## isolated neutral Ca–Co diatomic system, lowest-energy electronic state found
scalar-relativistic r²SCAN results
HOMO energy at 0.5 Å: -3.17 eV
HOMO energy at 0.6 Å: -2.66 eV
HOMO energy at 0.7 Å: -3.03 eV
HOMO energy at 0.8 Å: -3.20 eV
HOMO energy at 0.9 Å: -3.29 eV
HOMO energy at 1 Å: -3.23 eV

## W on Ga's site with added F near the interface of amorphous SiO₂ on amorphous InGaZnO₄ (model 2), d_int = 4.0 Å (in a-InGaZnO₄, from interface #1)
hybrid DFT (HSE06) results
remark: one site in one model; includes a wider rearrangement of the stack; an unsure charge correction; not checked against measurements
energy of reaction for passivation, atoms referenced to F₂ molecules, Fermi energy at midgap of a-InGaZnO₄ (negative = exothermic): -2.23 eV
defect passivation energy using HF precursor, 1/2 H₂ released, mid-gap Fermi level of amorphous InGaZnO₄ (negative = energy released): 0.67 eV

## hexagonal LiCaSn (P6̄m2, no. 187), r²SCAN geometry
HSE06 + Boltzmann transport with a constant mean free path results
remark: the same calculation in r2SCAN missed its lab check
ordinary RH (B ∥ a, B → 0, 295 K): 15.0 ×10⁻¹⁰ m³/C
normal Hall coefficient at 295 K in a weak magnetic field parallel to c (negative for n-type conduction): 14.8 ×10⁻¹⁰ m³/C
ordinary Hall effect (OHE) coefficient averaged over orientations at 295 K (weak field, negative for electrons): 15.0 ×10⁻¹⁰ m³/C

## a-SiO₂ with a surface OH coverage of 4.1 per nm², bis(cyclopentadienyl)dimethylhafnium adsorbed on a full inhibitor layer of butylphosphonic acid (bound by BuPO3H2 + OH* → PC4H10O3* + H2O; 3.4 per nm²), 1.45 nm² surface unit cell, gas-phase pressure of 10 Pa
transition-state theory on ωB97M-V//r²SCAN+rVV10 results
remark: not checked against measurements; one patch of a glass that a learned potential made; the slab has a lower form; with estimated vibrations
lg θeq for molecular adsorption at 250 °C, with no reactions considered: -6.4

## H-covered 4H-SiC(0001̄) with one adatom bound to each topmost C, etch step (*Si)3CH + H2O(g) → (*Si)3C(OH) + H2(g) (H2O replacing H), simulation box with 0.98 nm² in-plane area
HSE06-D3(BJ)//r²SCAN+rVV10 results
remark: not checked against measurements; on the hexagonally stacked one of this polytype's two terraces
adsorption energy of the pre-reaction complex (negative if exothermic): -0.16 eV
energy of the separated products relative to the separated reactants: 1.55 eV
adsorbed product complex energy with respect to the isolated reactants: 1.48 eV
desorption energy E_des of the volatile product: 0.07 eV

## near-interfacial V_Si center in a SiO₂-on-Si(110) stack, 2.9 Å into the Si from interface 1, Si coordination 4
hybrid DFT (HSE06) results
remark: one site in one model
net spin magnetic moment in charge state 0: 0.00 Bohr magnetons
closest Si–Si distance across the vacancy at charge 0: 2.71 Å
Hirshfeld spin on the main spin-bearing atom, Si, q = 0: -0.14 Bohr magnetons

## InGaZnO₄ in the amorphous state, Zn atom (bonded to 4 O; 3.81 Å from the defect) at an O vacancy holding one H (charge -1; as H on metal; the missing O was bonded to 1 Ga and 2 Zn; nearest metals Ga at 1.8 Å, Zn at 2.1 Å, In at 2.5 Å, Zn at 3.0 Å and Zn at 3.4 Å)
HSE06 on r²SCAN geometries results
remark: such values missed their lab check; a learned potential made the glass; metals trap two of the electrons, and in HSE06 such forms are almost never as stable as charge +1; includes a lasting rearrangement of the glass
⁶⁷Zn quadrupolar coupling constant C_Q: -17.2 MHz

## isolated neutral Sn–La diatomic system, different orbitals for different spins, lowest state found
scalar-relativistic CCSD(T) results
remark: unlike r2SCAN's
difference between the numbers of majority- and minority-spin electrons at 0.6 Å: 5

## BH₂OC(CF₃)(CHC(CF₃)(O)) adsorbed on the Rh(111) surface
rev-vdW-DF2 results
remark: a bond is so stretched that an adsorbate may be little more than its pieces; some starts fell apart, so it may be short-lived
shortest interfacial B–Rh bond, adsorbate B to surface Rh: 2.09 Å
shortest interfacial H–Rh bond, adsorbate H to surface Rh: 1.62 Å
shortest interfacial C–Rh bond, adsorbate C to surface Rh: 2.07 Å
shortest interfacial O–Rh bond, adsorbate O to surface Rh: 2.17 Å
B–H bond distance in the adsorbate: 1.36 Å
B–O bond distance in the adsorbate: 1.42 Å

## LaF₃ (0001), ligand transfer F* + AlCl(CH3)2 → Cl* + AlF(CH3)2, which hands Cl to a top La atom (originally bonded to 9 F), periodic surface cell, 1.33 nm² in area
transition-state theory on RPBE//r²SCAN+rVV10 results
remark: r2SCAN+rVV10 missed its lab check on barriers; a higher saddle may lie on the way; a lower path may exist; the products lie above the transition state; the saddle may be that of another motion
log10 of the rate constant (s⁻¹) from the adsorbed state at 150 °C: 7.8
log10 of the rate constant (s⁻¹) from the adsorbed state at 250 °C: 8.8
log10 of the rate constant (s⁻¹) from the adsorbed state at 350 °C: 9.5

## gas-phase reaction MoCl5(OSiMe3) → MoCl5 + OSiMe3
PBE0-D3(BJ) results
remark: not checked against measurements
bond dissociation enthalpy, ΔH_298: 240.2 kJ/mol
reaction entropy ΔSr (298 K, 1 bar): 185 J/(mol K)

## gas-phase reaction ZnMe(NCO) → ZnMe + NCO
a collision-limit estimate on PBE0-D3(BJ) results
remark: not checked against measurements
log10(k∞,max/s⁻¹) at 200 °C: -30.7
log10(k∞,max/s⁻¹) at 300 °C: -22.2
log10(k∞,max/s⁻¹) at 400 °C: -16.2